Q: What does DFT-r2SCAN give for Ta4CuC (Cm)?
A: The net moment is 0.00 μB per atom.

Task: estimate the DFT-r2SCAN result for Ta6Co6Si (R-3m).
Answer: density 13.12 g/cm³, energy above competing phases 171 meV/atom, cohesive energy 6.36 eV/atom and states at Fermi level 0.32 per eV per atom

Task: estimate the r2SCAN+rVV10 result for WAs2 (Cmc21) (no spin).
Answer: energy of formation -0.04 eV per atom

Q: What does r2SCAN+U give for YMo3O6 (Ia-3)?
A: The energy of formation is -2.32 eV per atom.